SrAg2Se2 (P-3m1); SevenNet-0 (machine-learned potential); atomic volume: 25.3 A^3/atom
PbSn2SiO8 (Cmmm), fixed Sn2GeSiO8 cell; r2SCAN meta-GGA; mean NN distance: 1.856 Å; average Pb-site bond length (6 nearest neighbors): 2.075 Å